Computed values

[GGA-PBE] InGaAl₂O₆ [#146], point defect Pb_Al (site 2 of 2), 1 out of 8: calculated largest energy gap near the Fermi level = 1.394 eV, calculated E_LUMO − E_HOMO = 0.000 eV
[MACE-MPA-0+D3(BJ) (machine-learned potential)] Hg₂Mg₅ZnS₄Te₄ [#1]: shear sound speed (polycrystalline) = 1.549 km/s, Debye temperature derived from elastic moduli = 172.2 K
[GGA-PBE] Pd₂Ni₃ [#71], (001) facet, t_film = 6.8 Å: electronic density of states near the Fermi level (within about 0.2 eV) = 1.748 states/eV per atom, DOS spin polarization near EF = -78.00 %, maximum local spin moment = 0.864 μB
[RPBE] SrCuSb [#194], point defect S_Sb, 1 out of 8 (remark: doubtful: it includes the strain energy of another functional's geometry): substitutional energy = 0.13 eV